{"compound": "Mo2N", "space_group": "P42/mnm", "method": "PBEsol+DMFT", "theoretical E_gap [eV]": 0.00, "experimental value": "Mo2N (phase not stated): band gap = 0 eV (a metal, no gap)"}
{"compound": "ordered Ba0.75Ca0.25Se", "space_group": "P4/mmm, No. 123", "method": "GGA-PBEsol", "stiffness matrix element C13 [GPa]": 14.55, "stiffness matrix element C33 [GPa]": 97.65, "stiffness matrix element C44 [GPa]": 16.57, "Poisson's ratio (Voigt–Reuss–Hill average)": 0.260, "longitudinal wave velocity of the polycrystalline aggregate [km s⁻¹]": 3.916, "speed of sound (shear waves, polycrystal) [km s⁻¹]": 2.231}
{"compound": "V2MoN", "space_group": "P4/nmm, No. 129", "method": "r²SCAN", "density of states within about 0.2 eV of the Fermi energy [states/eV per atom]": 0.612, "VRH shear modulus G [GPa]": 110.4, "Young's modulus E in the Hill approximation [GPa]": 290.6, "stiffness matrix element C11 [GPa]": 457.8, "stiffness matrix element C12 [GPa]": 186.2, "stiffness matrix element C13 [GPa]": 170.6}
{"compound": "SnCdMg2Se4", "space_group": "Fmmm, No. 69", "method": "r²SCAN", "density of states within about 0.4 eV of the Fermi energy [states/eV per atom]": 0.073, "energy difference ΔE with respect to the Pmm2 ordered configuration [meV/atom]": 0.270}
{"compound": "Au2TlKI4", "space_group": "I222, No. 23", "system": "-1.2% (010) biaxial strain", "method": "GGA-PBEsol", "hole conductivity effective mass (directional harmonic mean) [m₀]": 2.753, "E_strained − E_unstrained [meV/atom]": 0.710, "average in-plane stress (σ_xx + σ_yy)/2 (tensile > 0) [GPa]": -0.234}
{"compound": "MnNi3La2Ge4", "space_group": "P-4m2, No. 115", "method": "HSE", "remark": "doubtful", "spin polarisation in the vicinity of the Fermi level [%]": -5.55}
{"compound": "strontium chloride", "space_group": "R-3m, No. 166", "method": "r2SCAN+D3(BJ)", "B_0 [GPa]": 19, "experimental value": "SrCl2 (fluorite, Fm-3m): bulk modulus = 33.5 GPa (single crystal, 300 K, adiabatic, Hill average from single-crystal elastic constants, ultrasonic pulse)"}
{"compound": "CuLu3SiSe7", "space_group": "P63, No. 173", "method": "PET-MAD-S 1.6+D3(BJ) (machine-learned potential)", "B_0 [GPa]": 59}